Simulation summary

At the LDA level, the palladium sulfide Pd₉S₈ (Fm3̄m, #225) shows a formation energy of -0.19 eV/atom.

At the r2SCAN+U level, MgMn₅O₇F (R3m, #160) shows a formation energy of -2.26 eV/atom.

According to r2SCAN, Sn17Ge6 (I-43m) has a formation energy of 0.12 eV/atom.

At the r2SCAN level, the cesium copper niobium telluride Cs₂CuNbTe₄ (Pca2₁, #29) shows a formation energy of -0.83 eV/atom.

According to r2SCAN+rVV10, IrAsTe (P2₁3, #198) has a formation energy of -0.51 eV/atom.

According to r2SCAN, the silver selenide AgSe (Pbca, #61) has a formation energy of -0.08 eV/atom.

At the r2SCAN level, Sn₂SbTe (R3̄m, #166) shows a formation energy of -0.09 eV/atom.

According to r2SCAN+rVV10, the calcium tin telluride Ca₄SnTe₅ (I4/m, #87) has a formation energy of -1.58 eV/atom.

At the r2SCAN+rVV10 level, Cd₂Sn₂As₃P (C2, #5) shows a formation energy of -0.17 eV/atom.

According to r2SCAN+rVV10, Bi2S3 (P-3m1) has a formation energy of -0.42 eV/atom. Experimentally, Bi2S3 (Pnma) has a formation enthalpy of -143 kJ/mol (298 K).

According to r2SCAN, the scandium titanium niobium boride ScTiNbB₆ (R3m, #160) has a formation energy of -1.01 eV/atom.

At the r2SCAN+rVV10 level, NaHg₂GaPo₄ (I4̄2m, #121) shows a formation energy of -0.22 eV/atom.